Calculated properties

Compound & Space group & Case & Method & Remark & Result \\
\hline
pristine Cu(111) & - & reaction Ru(dmbd)(CO)3 → Ru(dmbd)(CO)2* + CO* (Ru(dmbd)(CO)3 = tricarbonyl(2,3-dimethylbutadiene)ruthenium) at a full inhibitor layer of ethanol (bound by EtOH → C2H5O* + ½ H2; 4.7 per nm²), in-plane cell area 1.48 nm² & r2SCAN+rVV10 & not checked against measurements; from a constrained structure, not a true saddle; the inhibitors move aside, over an unknown barrier & transition-state energy relative to the separated reactants 0.55 eV; energy barrier with respect to the adsorbed state 1.03 eV \\
MoP & P-6m2 & free-standing 3.08 nm thick (10-10) film, 22 atomic layers, unlike faces with the top one P-terminated & RPBE on rescaled r2SCAN geometries & this method missed its lab check on elements' work functions & mean work function φ (upper and lower surfaces) 4.61 eV \\
aqueous half-reaction [WO3(OH)]⁻ + 2 H2O + H⁺ + e⁻ ⇌ [WO(OH)4(H2O)]⁻ & - & - & ωB97M-V/C-PCM//B3LYP-D4 with no outer waters & the same calculation in ωB97M-V/SMD missed its lab check & standard-state reduction potential referenced to SHE -0.54 V \\
freestanding (110)-oriented Hf$_{0.5}$Zr$_{0.5}$O$_2$ thin film 8 cation layers thick, cut from the ferroelectric orthorhombic Pca2_1 phase & - & P$_s$ along c, interleaved Hf and Zr atomic layers, double-sided H$_2$O adsorption, 5 per side per 37 Å² cell & one-shot HSE06 on r2SCAN+rVV10 orbitals and geometries & not checked against measurements; some molecules are loosely bound and turn easily; sensitive to the arrangement of H; the k-mesh can miss a band edge & electron affinity E$_{vac}$ − E$_C$ (bulk E$_C$, avg. of both faces) 0.67 eV \\